First-principles data

| formula | space group | system | theory | remark | result | expt. |
|---|---|---|---|---|---|---|
| tetragonal Mg2VRh5B2 | P4/mbm | - | r2SCAN+rVV10 | - | E_form -0.57 eV per atom | - |
| orthorhombic Ba24Sr11LuO36 | Pmmm | - | r2SCAN0 | - | volume 19.4 Å³/atom | - |
| hexagonal NiZn5 | P-62m | - | DFT (r2SCAN) | - | magnetization M 0.00 μ_B/atom | - |
| Mg8Al | C2/m | - | r2SCAN+rVV10 | - | bulk modulus B 43 GPa | - |
| cubic In32CP31 | P-43m | - | r2SCAN+rVV10 | - | bulk modulus B 71 GPa | - |
| Nd2(C4H4O4)2(C2O4)·2H2O | P-1 | - | hybrid DFT (HSE06) | 4f levels left out | calculated bandgap energy 5.48 eV | - |
| monoclinic ThTa2O7 | C2/m | - | DFT (r2SCAN) | - | G 58 GPa; Young's modulus 158 GPa | - |
| tetragonal YNiRh2B | P4/mmm | (100) slab, spin polarization neglected | DFT (r2SCAN) | - | surface energy 2.14 J m⁻² | - |
| AgGaTeS | Cc | V on Ga's site | r2SCAN+rVV10, against HSE06's band edges | - | EC − ED 1.40 eV; acceptor transition level relative to the valence band maximum 1.41 eV; min(ET − EV, EC − ET) for the deepest defect level 0.23 eV; defect emission peak energy 1.27 eV; defect capture barrier Eb (classical) 3.20 eV | - |
| tetragonal Al2AsP | P-4m2 | (112) slab | DFT (r2SCAN) | - | ionization potential 5.76 eV | - |
| orthorhombic Zr3NiN | Cmcm | - | DFT (r2SCAN) | - | magnetization M 0.00 μ_B/atom | - |
| o-MAX TiMo2AlC2 | - | - | DFT (r2SCAN) | - | magnetization M 0.00 μ_B/atom | - |
| monoclinic HfZrCoAs | P2_1/m | - | DFT (r2SCAN) | - | volume 17.4 Å³/atom | - |
| NbTc2Ge | Fm-3m | - | DFT (r2SCAN) | - | magnetization M 0.00 μ_B/atom | - |
| cubic Ga7AlAs8 | F-43m | - | DFT (r2SCAN) | - | G 47 GPa; Young's modulus 117 GPa | - |
| monoclinic CdAl4O7 | C2/c | - | a calculation of effective masses (r2SCAN on HSE06's structure, without spin-orbit coupling) | or more | highest hole effective mass in any crystal direction 50 m_e | - |
| hexagonal triiron aluminide (Fe3Al) | P6_3/mmc | - | DFT (r2SCAN) | - | lowest formation energy of an AB + BA antisite defect pair 1.02 eV | - |
| monoclinic Ta11Ga4 | P2/m | - | DFT (r2SCAN) | - | bulk modulus B 191 GPa | - |
| B2 TiFe | - | (110) slab | DFT (r2SCAN) | - | r2SCAN-calculated energy of nondissociative adsorption of H2O -0.79 eV | - |
| orthorhombic Ba3PdAs2 | Pnma | (301) slab | DFT (r2SCAN) | - | surface energy 0.53 J m⁻² | - |
| Rh6CuIn3Ga2 | Cmmm | (100) surface | DFT (r2SCAN) | - | vacuum work function 4.62 eV | - |
| cubic Ni2CuIn | Fm-3m | (331) slab, spin polarization neglected | DFT (r2SCAN) | - | vacuum work function 4.53 eV | - |
| Ge2Te3 | P-31m | - | rev-vdW-DF2 | - | E_form -0.03 eV per atom | - |
| hexagonal gadolinium indate (GdInO3) | P6_3/mmc | - | hybrid DFT (HSE06) | - | calculated minimum direct energy gap 3.58 eV | - |
| cubic perovskite SrNbO3 | - | (310) slab | r2SCAN+rVV10 | - | surface energy 1.59 J m⁻² | - |
| alpha-quartz germanium dioxide | P3_121 | - | derived from HSE06, and from the study of self-trapping (r2SCAN+rVV10, with the carrier's self-interaction removed), with any spin-orbit correction | - | calculated bandgap with any SOC correction, minus the depth of the hole polaron level 3.33 eV | - |
| cubic Ni5S8 | F-43m | (211) slab, spin polarization neglected | DFT (PBEsol) | - | surface energy 0.63 J m⁻² | - |
| Zr5In3Si | P63/mcm | - | r2SCAN+rVV10 | - | E_form -0.56 eV per atom | - |
| monoclinic Tl2MgCl8 | C2/m | - | hybrid DFT (HSE06) | - | calculated bandgap energy 2.98 eV | - |
| orthorhombic LiNiSbO4 | Imma | (101) slab | the study of adsorption in HSE06+D4 (starting from r2SCAN's structures) | - | HSE06-D4 adsorption energy of OH 0.16 eV | - |
| hexagonal GST | - | - | HSE06+D3 | - | calculated bandgap energy 0.00 eV | optical gap 0.5 eV (hexagonal) |
| orthorhombic BaIn2Te2Se2 | F222 | - | hybrid DFT (HSE06) | - | calculated bandgap energy 2.26 eV | - |